Simulation summary

When Ti3CrC4 in Cmmm is calculated with DFT-r2SCAN, the enthalpy of formation is -0.69 eV/atom.

When SnPbCa2Si2O10 in P-1, no. 2 is calculated with DFT-r2SCAN, the G is 62 GPa and the Young's modulus E is 159 GPa.

We ran DFT-r2SCAN on VSbO5 in P-1, no. 2 and found that its G is 32 GPa and its Young's modulus E is 82 GPa.

We ran DFT-r2SCAN on the (100) surface plane of SnPd6Sc in P4/mmm, no. 123 and found that its E_vac − E_F is 4.48 eV.

We ran r2SCAN+rVV10 on CrMoO6 in P-1 and found that its cell volume per atom is 11.9 A^3/atom.

When Zr4Hf10Cs4C7O14 in R3, no. 146 is calculated with DFT-r2SCAN, the K_0 is 101 GPa.

When the (001) surface of Ti2Si2SbAs in P4mm is calculated with DFT-r2SCAN, the surface energy per unit area is 0.77 J/m^2.

We ran the study of a defect (r2SCAN, against HSE06's band edges) on a Cu interstitial in BaSi2O5 in Pnma, no. 62 and found that its defect formation energy E_f (E_F at midgap, most favorable chemical potentials) is 1.85 eV and its mid-gap formation enthalpy ΔH_f of the Cu interstitial (Δμ_Cu = 0 relative to the element) is 1.85 eV.

When the (11-23) surface plane of TaLi7O6 in R3, no. 146 is calculated with r2SCAN+rVV10 (remark: a learned potential puts a cut that couldn't be used 0.25 J/m² lower), the E_vac − E_CBM (semilocal DFT) is -0.01 eV and the ionisation energy I at the semilocal level is 4.99 eV.

We ran DFT-r2SCAN on HfNiS2 in P2_1/m, no. 11 and found that its enthalpy of formation is -1.29 eV/atom.

We ran r2SCAN+rVV10 on the (310) surface of CdBe4Te5 in Cmc21 and found that its surface energy per unit area is 0.48 J/m^2.

We ran DFT-r2SCAN on the (111) surface of L12 Ni3Pd in Pm-3m and found that its surface energy per unit area is 1.76 J/m^2.

When a H interstitial in Ti20La3N30 in P2/m, no. 10 is calculated with DFT-r2SCAN, the E_b of one added H atom is 1.94 eV, the change in cell volume induced by one extra hydrogen atom is -0.6 Å³ and the change in total magnetic moment of the cell on adding one H atom is 0.00 μB.

We ran DFT-r2SCAN on the (20-21) surface plane of Pt5K in P6/mmm, no. 191 and found that its surface energy per unit area is 1.30 J/m^2.

We ran DD-RSH-CAM with spin-orbit coupling on CdK2Te2 in Ibam, no. 72 and found that its calculated energy gap is 3.25 eV.

We ran DFT-r2SCAN on ordered Cd0.25Zn0.75S in I-42m, no. 121 and found that its mass density is 4.34 g/cc, its E_hull (compound itself excluded from the hull) is 11 meV per atom and its E_coh per atom is 3.08 eV/atom.

We ran DFT-r2SCAN on ZrZnK2SeS3 in Cm, no. 8 and found that its enthalpy of formation is -1.48 eV/atom.

When Mg substituting for Al in chalcopyrite AlAgS2 in I-42d, no. 122 is calculated with r2SCAN, against HSE06's band edges, the donor ionization energy ΔE_D from the conduction band edge is 2.99 eV, the defect acceptor level above the valence band edge is 0.26 eV and the ionization energy of the deepest defect level, measured from the nearer band edge is 0.26 eV.

We ran G0W0@r2SCAN on PbSeO4 in C2/c, no. 15 and found that its calculated direct–fundamental quasiparticle gap difference (G₀W₀, electron–hole interaction neglected) is 0.16 eV.

We ran DFT-r2SCAN on Al3BaSi in P4/mmm, no. 123 and found that its enthalpy of formation is -0.27 eV/atom.

We ran r2SCAN+D4 on Si5S2 in P-4m2, no. 115 and found that its G is 27 GPa and its Young's modulus E is 65 GPa.

When MgCuCsTe2 in I-4m2, no. 119 is calculated with DFT-r2SCAN, the cell volume per atom is 31.8 A^3/atom.

When BaGa4O7 in P312 is calculated with DFT-r2SCAN, the net magnetic moment μ is 0.00 μ_B/atom.

We ran r2SCAN+rVV10 on AlAgP2S6 in P2_1, no. 4 and found that its G is 19 GPa and its Young's modulus E is 48 GPa.

We ran r2SCAN+rVV10 on the (100) surface plane of Rh2PtS4 in C2/m, no. 12 and found that its surface energy per unit area is 0.56 J/m^2.

When the (102) surface plane of GaNaSe2 in I-42d, no. 122 is calculated with r2SCAN+rVV10, the surface energy per unit area is 0.52 J/m^2.

When InNaGeSe4 in P1, no. 1 is calculated with r2SCAN+rVV10, the K_0 is 22 GPa.

We ran r2SCAN+rVV10 on Hg2Al2Te5 in C2 and found that its mass density is 6.20 g/cc, its E_hull (compound itself excluded from the hull) is 4 meV per atom and its E_coh per atom is 2.77 eV/atom.

When the (110) surface of GaN in Pm-3n (slab: large) is calculated with the study of adsorption in HSE06+D4 (starting from r2SCAN's structures), the ΔE_H* (HSE06+D4) is -0.63 eV.

We ran DFT-r2SCAN on ZrGeSi in Cmcm, no. 63 (face: (0 1 0)) and found that its (010) surface energy (lowest-energy termination) is 1.39 J/m^2 and its electron work function ϕ of the (010) facet in its energetically favoured termination is 4.18 eV.

When MgSr2TeO6 in C2/m, no. 12 is calculated with DFT-r2SCAN, the net magnetic moment μ is 0.00 μ_B/atom.

When RbI in Cmcm, no. 63 is calculated with r2SCAN+rVV10, the K_0 is 14 GPa. Measurements on RbI (rocksalt, Fm-3m) find a bulk modulus of 10.5 GPa (298 K, isothermal, from compiled compressibilities).